According to r2SCAN+rVV10 with PBEsol's Born charges and ε∞, rutile TiO2 with 1 Y for Ti and 1 interstitial Li in 16 formula units (lowest arrangement found, stress-free, space group P1, the ideal rutile cell's axes a ≤ b, single domain at 0 K and fixed strain) (remark: this method missed its lab check; the rutile cell can't hold a distortion that may lower it; undoped rutile TiO2 comes out much too soft) has a ⟨ε_s⟩ of 148, a zero-frequency relative permittivity along a of 117, a static dielectric constant along b of 120 and a c-axis static κ of 207.

At the r2SCAN level, (Sr, W) co-doped monoclinic Hf0.5Zr0.5O2 (P21/c) with 6.25% Sr and 6.25% W on the cation sites (cell and ions relaxed to zero stress, single Hf14Zr14Sr2W2O64 SQS cell) shows an ε_r^S (static, mean) of 21.5, a minimum principal value of the static relative permittivity tensor at fixed strain of 17.2, an intermediate principal static dielectric constant at constant strain of 22.4 and a largest principal static relative permittivity ε^S of 24.8.

According to HSE06, tetragonal Hf0.5Zr0.5O2 in P42/nmc with Ca at 3.12% of the cation sites, compensating O vacancies at 1.56% and non-compensating O vacancies at 1.56% of the O sites (cell and ions relaxed to zero stress, single Zr16Hf15CaO62 SQS cell) (remark: the same calculation in r2SCAN+rVV10 missed its lab check; functionals disagree widely) has an ε_r^S (static, mean) of 76.0, a minimum principal value of the static relative permittivity tensor at fixed strain of 20.6, an intermediate principal static dielectric constant at constant strain of 71.0 and a largest principal static relative permittivity ε^S of 136.5.

At the PBEsol level, a perovskite cell of 8 BaTiO3 units with co-substitution of 1 Ba by La and 1 Ti by Ga (one quasi-random atomic arrangement, lattice vectors frozen at their stress-free values, symmetry R3m, pseudo-cubic axes a, b, c from shortest to longest, one domain at 0 K) (remark: the same calculation in r2SCAN+rVV10 missed its lab check; the cell is polar, so this may be a frozen ferroelectric's response) shows a ⟨ε_s⟩ of 83.2, a zero-frequency relative permittivity along a of 83.2, a static dielectric constant along b of 83.2 and a c-axis static κ of 83.2.

At the r2SCAN+rVV10 with PBEsol's Born charges and ε∞ level, (Sc, P) co-doped anatase TiO2 (1 Sc_Ti + 1 P_Ti in 16 f.u.) (space group P1, lowest-energy configuration sampled, fully relaxed at zero pressure, a ≤ b in the parent anatase frame, single domain, strain held fixed, 0 K) (remark: this method missed its lab check; the cell is polar, so this may be a frozen ferroelectric's response) shows a ⟨ε_s⟩ of 54.1, a zero-frequency relative permittivity along a of 70.4, a static dielectric constant along b of 68.8 and a c-axis static κ of 23.2.

At the PBEsol level, tetragonal P42/nmc Hf0.75Zr0.25O2 with Ga substituting 12.5% of the cation sites and charge-compensating vacancies on 3.12% of the O sites (cell and ions relaxed to zero stress, single Hf21Zr7Ga4O62 SQS cell) (remark: the same calculation in r2SCAN+rVV10 missed its lab check; the tetragonal cell is distorted, and is tetragonal only on average) shows an ε_r^S (static, mean) of 29.4, a minimum principal value of the static relative permittivity tensor at fixed strain of 25.6, an intermediate principal static dielectric constant at constant strain of 29.9 and a largest principal static relative permittivity ε^S of 32.8.

At the PBEsol level, tetragonal P42/nmc ZrO2 with Sc substituting 12.5% of the cation sites and charge-compensating vacancies on 3.12% of the O sites (epitaxially strained to the (111) plane of the polar phase at +2% biaxial strain, in its own lowest-energy orientation, single Zr28Sc4O62 SQS) (remark: the same calculation in r2SCAN+rVV10 missed its lab check; the tetragonal cell is distorted, and is tetragonal only on average) shows an ε_r^S (static, mean) of 46.1, a static κ normal to the film at fixed strain, fourfold axis about 55° off the film normal of 26.6, a minimum principal value of the static relative permittivity tensor at fixed strain of 22.9, an intermediate principal static dielectric constant at constant strain of 32.3 and a largest principal static relative permittivity ε^S of 83.2.

According to PBEsol, a perovskite cell of 8 SrZrO3 units with co-substitution of 1 Zr by Ga and 1 O by F (most stable configuration found, fully relaxed, P1 symmetry, pseudocubic a ≤ b ≤ c, clamped single-domain values at 0 K) (remark: the same calculation in r2SCAN+rVV10 missed its lab check; the cell is polar, so this may be a frozen ferroelectric's response) has a ⟨ε_s⟩ of 33.6, a zero-frequency relative permittivity along a of 31.3, a static dielectric constant along b of 31.3 and a c-axis static κ of 38.2.

According to r2SCAN, (Sr, Ta) co-doped monoclinic HfO2 (P21/c) with 3.12% Sr and 6.25% Ta on the cation sites (cell and ions relaxed to zero stress, single Hf29Ta2SrO64 SQS cell) has an ε_r^S (static, mean) of 18.5, a minimum principal value of the static relative permittivity tensor at fixed strain of 15.0, an intermediate principal static dielectric constant at constant strain of 19.3 and a largest principal static relative permittivity ε^S of 21.1.

At the r2SCAN+rVV10 level, Pca2₁ Hf0.25Zr0.75O2 with 6.25% Ti on the cation sites (cell and ions relaxed to zero stress, single Zr23Hf7Ti2O64 SQS cell) shows an ε_r^S (static, mean) of 26.5, a static dielectric constant along the long a axis at fixed strain of 22.3, an ε_22(0), electronic plus ionic, at fixed strain of 28.8 and a low-frequency dielectric constant along [001], the polar axis, at constant strain of 28.4.

According to PBEsol, Dy-doped anatase TiO2 with 1 Dy on the Ti sublattice and 1 H at interstitial sites per 16 f.u. (lowest-energy arrangement found, stress-free, space group Pm, axes of the ideal anatase cell with a ≤ b, single domain at 0 K, clamped strain) (remark: the same calculation in r2SCAN+rVV10 missed its lab check; functionals disagree on whether it's polar) has a ⟨ε_s⟩ of 48.6, a zero-frequency relative permittivity along a of 61.0, a static dielectric constant along b of 56.0 and a c-axis static κ of 28.8.